Within r²SCAN, tetragonal MgCs3H5 [I4/mcm] is found to have an effective mass of electrons of 0.90 m_0.
orthorhombic NbLiRb2Se4 [Fddd] was studied in r2SCAN+rVV10, where its absolute value of eQV_zz/h at the lithium nucleus equals 0.043 MHz, its Li NQR frequency ν_NQR (highest line) equals 0.022 MHz, its Nb-site V_zz equals -2.61 ×10²¹ V/m², its asymmetry parameter η of the Nb EFG tensor equals 0.12, its absolute value of eQV_zz/h at the niobium nucleus equals 20.2 MHz and its Nb NQR frequency ν_NQR (highest line) equals 3.36 MHz.